Computed values

Compound; Space group; System; Method; Largest lasting moment of a d shell in the paramagnet [μB]; Largest instantaneous moment of a d shell [μB]
CrLaS3; Pnma, #62; (001)-oriented surface, slab thickness = 19.4 Å; PBEsol+DMFT; 3.140; 3.348
TiCr2Ag2Se6; P-31m, #162; -; PBEsol+DMFT; 3.256; 3.464